Computed values

Within TM, RuGe2Al6 (No. 189) is found to have an atomic volume of 16.0 Å^3/atom.
Within DD-r²SCANH, 10H-SiC (P3m1) (+0.5% biaxial strain in the (10-10) plane) is found to have a computed E_g of 3.19 eV. Experimentally, unstrained SiC (4H, P63mc) has a band gap of 3.26 eV (indirect).